Ba2TiRuO6 (I4/mmm, no. 139), point defect La_Ba, 1 in 6; BEEF-vdW (remark: doubtful: it includes the strain energy of another functional's geometry); ΔE_sub -1.68 eV
Ca4HfPtO8 (P2/m, no. 10); DFT-PBEsol; K0 132 GPa
L12 Pt3Sn (Pm-3m), Zn substituting for Sn, 25% Zn; WC+SOC; average DOS within approximately ±0.4 eV of the Fermi level 0.480 states/eV per atom
HfTaV (P3m1); vdW-DF2; theoretical bandgap 0.00 eV
Sc2Zn3Ge (Fmmm, no. 69); PET-MAD-S 1.6 (machine-learned potential); heat of formation -0.54 eV per atom
Zr2N2Te (Cmcm); PET-OMAD-S (machine-learned potential); mean atomic volume 16.3 Å³ per atom
TaMoS2Se2 (Pmc21, no. 26), point defect V_S^{0} (next to 1 Mo and 2 Ta), 24-atom cell; HSE06+D3(BJ); average DOS within approximately ±0.4 eV of the Fermi level 0.230 states/eV per atom
In2Ga2STe3 (R3m, no. 160); DFT-r2SCAN (remark: without LO-TO splitting); highest Γ-point phonon frequency 168 cm-1
GeO, Al substituting for Ge in a sheet, 25% Al; HISS (remark: doubtful); VBM depth below vacuum 4.52 eV
Cs2Sb (Pnma, no. 62), (110)-oriented surface, 8.8 Å film; HISS (remark: doubtful: it includes the strain energy of another functional's geometry); surface energy γ 0.23 J/m2
Ni4Au3In2 (C2/m, no. 12); HSEsol; average DOS within approximately ±0.4 eV of the Fermi level 0.321 states/eV per atom
ZrIn2Al (I4/mmm, no. 139), (100)-oriented surface, 8.2 Å film; HISS; theoretical bandgap 0.00 eV
GeGaF5 (C2/c); DFT-PBEsol (remark: doubtful); hole effective mass (harmonic mean over directions) 7.548 m_0
MgFe4Rh5 (P4/mmm, no. 123), (110)-oriented surface, 8.4 Å film; DFT (LDA); net magnetization 1.65 Bohr magnetons per atom
MgIn2HfO6 (R3, no. 146), point defect Mg_In^{0} (site 1 of 2), 40-atom cell; mTASK; total spin moment per cell 1 μB; largest local spin magnetic moment μ_spin 0.128 μB
CaZnIn (P-62m), (10-10) surface, 18.8 Å film; DFT-r2SCAN; average DOS within approximately ±0.2 eV of the Fermi level 0.515 states/eV per atom
elpasolite Rb2NaErF6; DFT-r2SCAN; largest local spin magnetic moment μ_spin 2.917 μB
Cr2TiO4 (C2/c), neutral Ti vacancy, 28-atom cell; PBEsol+DMFT; maximum PM-phase persistent d-shell moment 3.847 μB; maximum instantaneous local moment of a d shell 3.917 μB
VCr (Imma, no. 74), (110)-oriented surface, 3.5 Å film; DFT-PBEsol (remark: doubtful); average DOS within approximately ±0.2 eV of the Fermi level 1.332 states/eV per atom
In2TeS4 (I4/m, no. 87), (100)-oriented surface, 3.6 Å film; HISS+SOC; VBM depth below vacuum 7.22 eV
Sr2TiO3F2 (P4/nmm, no. 129), (100)-oriented surface, 3.8 Å film; DFT-PBEsol; VBM depth below vacuum 6.19 eV
Ca2MgZn4Ge3 (P-4m2), Ag substituting for Mg, 1 in 4; DFT-r2SCAN; average DOS within approximately ±0.4 eV of the Fermi level 0.196 states/eV per atom
CuAgZn4Al2Se8 (Cm, no. 8); DFT-HSE06; ρ 4.971 g/cm^3; mean nearest-neighbour (NN) spacing 2.413 Å; unit-cell edge length a 13.32 Å; unit-cell edge length b 7.994 Å; unit-cell parameter c 9.667 Å; lattice angle β of the conventional cell 133.4 deg
VSn2TaTe8 (P2/m); PET-OMat-S (machine-learned potential) (remark: doubtful: it includes the strain energy of another functional's geometry); heat of formation -0.21 eV per atom